With PBEsol, we obtain for ordered Zr0.5Ti0.5Si (No. 11) (biaxially strained by +2% in the (100) plane) a DOS within ~0.2 eV of EF of 0.291 states/eV per atom, an elastic strain energy of 12.04 meV/atom and an average in-plane stress (σxx + σyy)/2 (tensile > 0) of 5.854 GPa.